H-occupied O vacancy in amorphous Sn-Zn oxide with Sn:Zn = 2:1 / HSE06 hybrid DFT (remark: a learned potential made the glass; not checked against measurements) / standard deviation over sites of the lowest single-hop barrier (charge +1, H moves among the metals) 0.40 eV
interstitial H in non-crystalline In-W oxide of metal ratio In:W = 14:1 / HISS (remark: a learned potential made the glass; not checked against measurements) / standard deviation over sites of the lowest single-hop barrier (charge +1, the proton moves to another O) 0.28 eV
H-occupied O vacancy in amorphous Ga-Zn oxide with Ga:Zn = 1:5 / HISS (remark: a learned potential made the glass; not checked against measurements) / standard deviation over sites of the lowest single-hop barrier (charge +1, H moves among the metals) 0.59 eV
fluorine substituting for oxygen in amorphous indium gallium zinc oxide (In:Ga:Zn = 1:1:2) / r2SCAN meta-GGA (remark: a learned potential made the glass; not checked against measurements; a lower hop is often missed; one hop doesn't show how mobile it is; the sites that gave a value needn't be typical) / standard deviation over sites of the lowest single-hop barrier (charge +1, F moves to another place) 0.44 eV
interstitial oxygen in amorphous indium gallium zinc oxide (In:Ga:Zn = 4:1:1) / r2SCAN meta-GGA (remark: a learned potential made the glass; not checked against measurements; it may sooner change its charge at most sites; a lower hop is often missed) / standard deviation over sites of the lowest single-hop barrier (charge -2, the spare oxide ion moves on) 0.32 eV / standard deviation over sites of the lowest single-hop barrier (charge 0, the O-O bond passes to another pair of O) 0.16 eV
amorphous InGaZnO4 (quenching rate = 3 K/ps) with one O atom replaced by F / HSE06 (relaxed in HSE06) (remark: a learned potential made the glass; not checked against measurements; a lower hop is often missed; one hop doesn't show how mobile it is) / standard deviation over sites of the lowest single-hop barrier (charge +1, F moves to another place) 0.70 eV
interstitial O in non-crystalline In-Ga oxide of metal ratio In:Ga = 1:1 / HSE06 hybrid DFT (remark: a learned potential made the glass; not checked against measurements; it may sooner change its charge at most sites; a lower hop is often missed) / standard deviation over sites of the lowest single-hop barrier (charge 0, the O-O bond passes to another pair of O) 0.26 eV
H-occupied O vacancy in amorphous In-Ga oxide with In:Ga = 2:1 / DD-PBE0 (remark: a learned potential made the glass; not checked against measurements; in r2SCAN it would probably ionise first at some sites) / standard deviation over sites of the lowest single-hop barrier (charge +1, from H on metal to a hydroxyl) 0.40 eV
interstitial H in amorphous In-Si-Zn oxide (In:Si:Zn = 3:1:2) / HISS (remark: a learned potential made the glass; not checked against measurements; in r2SCAN it would probably ionise first at some sites) / standard deviation over sites of the lowest single-hop barrier (charge -1, H moves among the metals) 0.53 eV